{"formula": "Ga₂AuZr₂", "sg": "No. 127", "xc": "r²SCAN", "EFG Vzz (Zr) [×10²¹ V/m²]": -7.66, "EFG asymmetry parameter η at the Zr site": 0.01, "Zr quadrupolar coupling constant CQ (absolute value) [MHz]": 32.6, "highest ν_NQR(Zr) [MHz]": 9.78, "EFG Vzz (Ga) [×10²¹ V/m²]": -6.18, "EFG asymmetry parameter η at the Ga site": 0.15}
{"formula": "PbNbP₂O₈", "sg": "No. 12", "xc": "r²SCAN", "EFG Vzz (P) [×10²¹ V/m²]": -3.32, "EFG asymmetry parameter η at the P site": 0.58}